Mn₆Sb₂S₉ in No. 162 | PBEsol, on the structure from r2SCAN+rVV10, of the electrons alone, at long wavelengths | refractive index calculated with the PBEsol functional 4.179 | PBEsol birefringence 0.049
Nb₆V₃O₁₁ in No. 164 | PBEsol, on the structure from r2SCAN+U, of the electrons alone, at long wavelengths | refractive index calculated with the PBEsol functional 4.564 | PBEsol birefringence 0.411
Mn₄Ti₃Ge₅O₂₀ in No. 2 | PBEsol, on the structure from r2SCAN+U, of the electrons alone, at long wavelengths | refractive index calculated with the PBEsol functional 2.289 | PBEsol birefringence 0.169